Calculated properties

When the (010) surface of Hf-Nb compound HfNb₃ (space group Immm) is calculated with the study of adsorption in HSE06 (starting from r²SCAN's structures), the oxygen adsorption energy calculated with the HSE06 hybrid functional is -2.948 eV. When the (001) surface of YBiS₃ (yttrium bismuth sulfide) (space group P2₁/m) is calculated with the study of adsorption in HSE06 (starting from r²SCAN+rVV10's structures), the oxygen adsorption energy calculated with the HSE06 hybrid functional is 1.57 eV, the sulfur adsorption energy calculated with the HSE06 hybrid functional is 1.11 eV and the ΔΔE_ads(O − S) from HSE06 hybrid DFT is 0.47 eV.